DFT results

[PBEsol] Ti8C4N3O (R-3m, no. 166), neutral Ti vacancy defect (next to 3 C and 3 N), 32-atom host supercell, chemical potentials taken from the elemental phases: defect formation energy = 6.39 eV
[r2SCAN+SOC] La5Pb3Se (lanthanum lead selenide) (P6_3/mcm, no. 193), neutral Xe in an interstitial position, 36-atom host supercell, chemical potentials taken from the elemental phases (remark: doubtful: it includes the strain energy of another functional's geometry): defect formation energy = 4.49 eV